## Al2SnI2Br4 in P1
Hartree-Fock results
remark: doubtful: the step to a band edge, which was taken from another method's bands, may not hold here
calculated band gap: 8.56 eV

## Ba2SrTaO6 in C2/m, (010) surface, 6.0 Å film
GGA-PBEsol results
surface formation energy: 0.80 J m-2

## Ga6P5As (10-10) surface in P31m, 5.8-Å-thick slab
GGA-PBEsol results
ionisation energy: 5.59 eV

## wurtz-stannite MgCu2SiS4, point defect Lu(Mg), 1-in-4 replacement
SevenNet-0 (machine-learned potential) results
substitutional energy: -1.02 eV

## Sn3Si5C3Ge5 in Pm, point defect Sb(Ge) (site 1 of 5), 1-in-10 replacement
HSE06 results
substitutional energy: 1.15 eV

## RbNaCdSe2 in Cccm
r²SCAN results
volume per atom: 30.3 Å^3/atom

## Mo6Ag in Fmmm, (010) surface, 10.9 Å film
r2SCAN+SOC results
WF: 4.54 eV

## trigonal Li2ZrF6
HISS results
calculated band gap: 10.32 eV

## Ge3C2 in I-4m2, neutral point defect Va(Ge) (site 1 of 4), supercell size: 50 atoms, chemical potential limit: Ge-rich
SevenNet-0 (machine-learned potential) results
remark: doubtful: it relaxed to a cell whose proportions differ from the given one's by over 8%
formation energy: 5.33 eV

## ordered Y4In1.5Ga0.5O in Pm
r²SCAN results
ρ: 5.300 g cm⁻³
mean NN distance: 2.458 Å
lattice constant a: 6.295 Å
lattice parameter b: 6.838 Å
cell parameter along the c axis: 8.967 Å
conventional unit-cell parameter β: 110.0 deg

## ZrAg5 (1 1 0) surface in P4/mmm, 6.2-Å-thick slab
r2SCAN+SOC results
remark: doubtful: it includes the strain energy of another functional's geometry
surface formation energy: 1.18 J m-2

## HfTaAu (1 0 0) surface in P4/nmm, 8.6-Å-thick slab
PET-OMAD-S (machine-learned potential) results
surface formation energy: 2.20 J m-2

## TiNb7Al4C4 in P3m1, Ge substituting for C (site 2 of 4), 6.25% Ge
r2SCAN+SOC results
D(E) averaged from about 0.4 eV below to about 0.4 eV above EF: 0.352 states/eV per atom

## BaRhBiO6 in P312
GGA-PBEsol results
ΔEf: -1.32 eV atom⁻¹

## Mg2Rh6C in Fm-3m
r²SCAN results
calculated band gap: 0.00 eV

## Ti6CON in P4_2nm
HSE06 results
D(E) averaged from about 0.4 eV below to about 0.4 eV above EF: 0.350 states/eV per atom

## YAgSSe (1 0 0) surface in P2_1, 12.5-Å-thick slab
r²SCAN results
electron affinity (EA): 3.46 eV

## CaCuBi in P6_3mc, point defect Sb(Bi), 1-in-8 replacement
HSE06 results
D(E) averaged from about 0.4 eV below to about 0.4 eV above EF: 0.033 states/eV per atom

## NbWMo, (110) thin film, t_film ≈ 8 Å, surface ∥ parent {10-10}_hex
MS-PBEl results
D(E) averaged from about 0.2 eV below to about 0.2 eV above EF: 0.860 states/eV per atom

## InTe in I4/mcm, (101) surface, 5.4 Å film
GGA-PBEsol results
electron affinity (EA): 4.13 eV

## Cu2CdSiSSe3 in Cm
N12-SX results
calculated Eg (direct): 1.748 eV

## AgHg2GaTe4 in I-42m
HSE06 results
calculated widest DOS gap near the Fermi level EF: 0.550 eV
calculated energy gap between occupied and unoccupied states: 0.550 eV

## GeSi5 in P-6m2, neutral Si vacancy (site 4 of 5), 48-atom cell
r²SCAN results
remark: doubtful: the cell, or its vacuum, may be too small for this result
average outward breathing displacement of the defect's nearest neighbours: 0.191 Å
maximum host-atom displacement: 0.835 Å

## T′-La2CuO4 in I4/mmm, point defect Se(Cu), 1-in-5 replacement
GGA-PBEsol results
substitutional energy: 0.27 eV

## Rh4Ni5 in I4/mmm
SevenNet-0 (machine-learned potential) results
volume per atom: 12.5 Å^3/atom

## Ca3AgAu2PSb2 in Amm2
BEEF-vdW results
volume per atom: 24.1 Å^3/atom

## 1T-TaS2, point defect Cr(Ta), dopant: Cr, 11.1%
MS-B86bl results
D(E) averaged from about 0.4 eV below to about 0.4 eV above EF: 0.408 states/eV per atom
spin polarisation of the electronic states near the Fermi level: -4.65 %
net spin magnetization integrated over the cell: 2.424 Bohr magnetons
maximum local spin moment: 2.645 Bohr magnetons

## FeZn2 (0 0 1) surface in Cmcm, 6.3-Å-thick slab
HISS results
remark: doubtful
spin polarisation of the electronic states near the Fermi level: -8.59 %

## Y3AlC3 in Pmma, point defect Ga(Al), 1-in-4 replacement
GGA-PBEsol results
substitutional energy: -0.15 eV

## RbTlCdSe2 (0 1 0) surface in C2/m, 6.6-Å-thick slab
HSE06 results
calculated band gap: 2.27 eV

## Sr2RuAlO6 in Fm-3m
GGA-PBEsol results
remark: not the ground state; doubtful: the moment doesn't fit the electron count, so bands are partly filled on this k-mesh
D(E) averaged from about 0.4 eV below to about 0.4 eV above EF: 0.305 states/eV per atom
spin polarisation of the electronic states near the Fermi level: 2.66 %
maximum local spin moment: 1.568 Bohr magnetons

## Fe4NiAl3 in Cmmm
PET-OMat-S (machine-learned potential) results
volume per atom: 11.6 Å^3/atom